1. orthorhombic Ti$_5$Ga$_3$ in Cmmm, #65: GGA-PBEsol lowest optical-branch frequency at the BZ center (negative for an imaginary mode) 15.05 cm-1